Mo3Ir3Pt (space group P63/m) by r2SCAN+rVV10 -> formation energy -0.27 eV atom⁻¹
monoclinic Al6Be8Mg3Ge2N16 (space group C2/m, no. 12) by r2SCAN -> magnetic moment 0.00 μ_B/atom
hexagonal Ga2W4C3 (space group P6_3/mmc, no. 194) by r2SCAN -> ρ 13.56 g/cm^3, formation energy with respect to competing phases 186 meV/atom, E_coh 6.67 eV atom⁻¹, total DOS at the Fermi energy 0.53 per eV per atom
tetragonal BeNi5B2 (space group I4/mcm, no. 140) by r2SCAN -> ρ 7.71 g/cm^3, formation energy with respect to competing phases 47 meV/atom, E_coh 5.22 eV atom⁻¹, total DOS at the Fermi energy 0.47 per eV per atom
cubic NbIrBa2O6 (space group Fm-3m, no. 225) by HSE06 -> magnetic moment 0.00 μ_B/atom
hexagonal AcP (space group P6_3/mmc, no. 194) by r2SCAN -> magnetic moment 0.00 μ_B/atom
Hf18Si19 (space group P-4m2) by r2SCAN -> ρ 9.90 g/cm^3, formation energy with respect to competing phases 43 meV/atom, E_coh 6.28 eV atom⁻¹, total DOS at the Fermi energy 0.23 per eV per atom
triclinic Mn7CuSi16O40 (space group P1, no. 1) by r2SCAN+U -> compression modulus 141 GPa
LiLaCo2O5 (space group P21/m) by r2SCAN -> ρ 5.99 g/cm^3, formation energy with respect to competing phases 37 meV/atom, E_coh 5.40 eV atom⁻¹
tetragonal HgW3V2 (space group P4/nmm, no. 129) by r2SCAN -> ρ 14.77 g/cm^3, formation energy with respect to competing phases 106 meV/atom, E_coh 5.59 eV atom⁻¹, total DOS at the Fermi energy 0.56 per eV per atom
trigonal LiGe2 (space group P-3m1, no. 164) by a learned potential, on a structure that the potential relaxed and DFT didn't -> mean atomic volume of the structure optimised with a machine-learned potential and not with DFT 19.37 A^3/atom, MLFF formation energy E_form of the MLFF-optimised structure without DFT re-optimisation -0.122 eV atom⁻¹, ΔE_MLIP vs. competing phases (MLIP-relaxed, not DFT-relaxed) 69 meV/atom
KNa13Ra7Ba14Hg7As14S14 (space group P3) by r2SCAN -> ρ 4.94 g/cm^3, formation energy with respect to competing phases 26 meV/atom, E_coh 3.34 eV atom⁻¹
orthorhombic Ga2Ba3N4 (space group Pnna, no. 52) by an estimate of Ce³⁺'s light (r2SCAN+U ΔSCF and a learned potential's force constants, scaled to measurement) -> est. Ce(III) 5d-to-4f transition energy in emission 2.12 eV
tetragonal TiMnN2 (space group I4_1/amd, no. 141) by r2SCAN -> magnetic moment 0.93 μ_B/atom
orthorhombic La2SrGe2Si (space group Cmcm, no. 63), (010) surface by RPBE -> RPBE ΔE_ads(*N) -0.87 eV
Pb6Y2HfSn2Te13 (space group P-1) by HSE06 -> computed minimum direct energy gap 1.42 eV
monoclinic Ba8V15TcO64Se8 (space group Pm, no. 6) by r2SCAN (remark: the magnetic order is undecided) -> magnetic moment 0.02 μ_B/atom
rhombohedral VNa2Cl6 (space group R-3, no. 148) by r2SCAN+rVV10 -> ρ 2.46 g/cm^3, formation energy with respect to competing phases 20 meV/atom, E_coh 3.43 eV atom⁻¹
hexagonal Sn4Ag4Ni (space group P-6m2, no. 187), (11-20) surface, NM calculation by r2SCAN -> work function Φ 4.35 eV
monoclinic CdMg4Na3OF11 (space group Pm, no. 6) by r2SCAN+rVV10 -> formation energy -3.34 eV atom⁻¹
PbO2 (space group Pnma) by r2SCAN -> formation energy -0.87 eV atom⁻¹; vs expt.: PbO2 (β, P42/mnm): formation enthalpy -276.7 kJ/mol (298 K)
tetragonal Ga2Rh3Nb (space group P4/mmm, no. 123) by r2SCAN -> compression modulus 226 GPa
trigonal Y2KSbTe2 (space group P-3m1, no. 164) by r2SCAN -> r2SCAN-calculated ε_inf 8.35
Hf2CS2 (space group P-3m1) by r2SCAN -> ρ 7.72 g/cm^3, formation energy with respect to competing phases 111 meV/atom, E_coh 6.66 eV atom⁻¹, total DOS at the Fermi energy 0.14 per eV per atom